DFT results

Calculations on BaRh2Zn (R3m) with DFT-HSE06 yield an average DOS within approximately ±0.2 eV of the Fermi level of 0.383 states/eV per atom and a Fermi-surface average of vF of 5.041 10⁵ m/s.

Calculations on Ti4AuZnC2 (P-6m2) with r2SCAN+SOC yield an average DOS within approximately ±0.2 eV of the Fermi level of 0.640 states/eV per atom.

With DFT-HSE06, we obtain for the (100) surface of Pt2ZnGa2 (P4/mbm) (13.9 Å film) an average DOS within approximately ±0.2 eV of the Fermi level of 0.301 states/eV per atom.

With optB88-vdW, we obtain for the (11-20) surface of LaPdAuIn (R3m) (7.1 Å film) an average DOS within approximately ±0.2 eV of the Fermi level of 0.611 states/eV per atom.

Calculations on MnCo5Zn2 (I4/mmm) with DFT-PBEsol yield an average DOS within approximately ±0.2 eV of the Fermi level of 1.061 states/eV per atom, a near-EF spin polarization of -14.84 %, a G_VRH of 73.32 GPa, an E_Hill of 195.0 GPa, an elastic stiffness constant C11 of 352.2 GPa and an elastic stiffness constant C12 of 47.39 GPa.

With SOGGA, we obtain for ScRu4Sn3 (I4/mmm) an average DOS within approximately ±0.2 eV of the Fermi level of 0.211 states/eV per atom.

Calculations on the (100) surface of BaMgPt2Al (I-4m2) (film thickness 8.6 Å) with DFT (LDA) (remark: doubtful) yield an average DOS within approximately ±0.2 eV of the Fermi level of 0.464 states/eV per atom.

With DFT (LDA), we obtain for a slab model of the (100) surface of SrMg2Ag4 (roughly 11 angstroms thick, using the ordered phase's crystallographic axes, outermost silver atoms replaced by palladium) (remark: doubtful) an average DOS within approximately ±0.2 eV of the Fermi level of 0.349 states/eV per atom.

With r2SCAN+SOC, we obtain for the (100) surface of HfNb2Sn (P21/m) (film thickness 8.5 Å) an average DOS within approximately ±0.2 eV of the Fermi level of 0.845 states/eV per atom.

Calculations on the (110) surface of B2 ScPt (film thickness 13.8 Å) with DFT-PBEsol yield an average DOS within approximately ±0.2 eV of the Fermi level of 0.618 states/eV per atom.

Calculations on the (001) surface of Mg2PdSn2 (I41/amd) (film thickness 14.7 Å) with HISS yield an average DOS within approximately ±0.2 eV of the Fermi level of 0.320 states/eV per atom.

Calculations on the (110) surface of FeB-type zirconium monogermanide (film thickness 3.4 Å) with r2SCAN+D3(BJ) yield an average DOS within approximately ±0.2 eV of the Fermi level of 0.758 states/eV per atom.

Calculations on the (001) surface of BaAsF (Cmcm) (4.3 Å film) with DFT (LDA) yield an average DOS within approximately ±0.2 eV of the Fermi level of 0.999 states/eV per atom.

With DFT-HSE06, we obtain for the (100) surface of Ba2Sr3Pd (Immm) (film thickness 8.8 Å) an average DOS within approximately ±0.2 eV of the Fermi level of 0.727 states/eV per atom.

Calculations on a slab model of the (110) surface of Sr2Sn2Bi (roughly 9 angstroms thick, using the ordered phase's crystallographic axes, outermost tin atoms replaced by germanium) with DFT-HSE06 (remark: doubtful) yield an average DOS within approximately ±0.2 eV of the Fermi level of 0.558 states/eV per atom.

Calculations on the (101) surface of YIn6 (P4/nbm) (film thickness 7.7 Å) with DFT-PBEsol yield an average DOS within approximately ±0.2 eV of the Fermi level of 0.540 states/eV per atom.

With vdW-DF-C09, we obtain for the (110) surface of RhCu4Al5 (P4/m) (film thickness 18.6 Å) an average DOS within approximately ±0.2 eV of the Fermi level of 0.275 states/eV per atom.

With DFT-r2SCAN, we obtain for a slab model of the (100) surface of Sc2Pt5Zn (~8 Å thick, indexed on the ordered crystal's axes) an average DOS within approximately ±0.2 eV of the Fermi level of 0.356 states/eV per atom.

With DFT-HSE06, we obtain for the (110) surface of Rh2AgZn3 (P4/mmm) (film thickness 8.6 Å) an average DOS within approximately ±0.2 eV of the Fermi level of 0.310 states/eV per atom.

Calculations on the (11-20) surface of Ru3Ir2Ni (P3m1) (film thickness 6.7 Å) with DFT-HSE06 yield an average DOS within approximately ±0.2 eV of the Fermi level of 0.886 states/eV per atom.

With DFT-r2SCAN, we obtain for a two-dimensional (2D) nanosheet of ZrTi3Te8 (R-3m) (2-layer-thick film) (remark: doubtful) an average DOS within approximately ±0.2 eV of the Fermi level of 0.295 states/eV per atom.

Calculations on the (001) surface of UPt (Cmcm) (film thickness 4.0 Å) with BEEF-vdW yield an average DOS within approximately ±0.2 eV of the Fermi level of 2.773 states/eV per atom, a near-EF spin polarization of 60.44 % and a largest atomic spin magnetic moment of 2.422 Bohr magnetons.

With MS-B86bl, we obtain for Ti2FeIn (P4/mmm) an average DOS within approximately ±0.2 eV of the Fermi level of 0.912 states/eV per atom and a Fermi-surface average of vF of 2.140 10⁵ m/s.

Calculations on the (11-20) surface of FeCo5Pd2 (P3m1) (film thickness 3.8 Å) with DFT-PBEsol yield an average DOS within approximately ±0.2 eV of the Fermi level of 1.156 states/eV per atom, a near-EF spin polarization of -66.45 % and a largest atomic spin magnetic moment of 3.040 Bohr magnetons.